Simulation summary

r2SCAN+rVV10 run on Ru(0001)-(2×2) with 0.25 ML of O in hcp sites, surface Ru atom (bonded to O and 9 Ru, and to C of the adsorbate; 1.1 Å below the adsorbate-free surface's top heavy atom; one of 2 alike) beside intact adsorbed C2H2, adsorbed at an areal density of 0.99/nm² finished: r(Ru-O) = 2.04 Å, shortest Ru–Ru bond = 2.61 Å, d_max(Ru–Ru) = 2.82 Å, Ru–C bond length to the adsorbate = 2.04 Å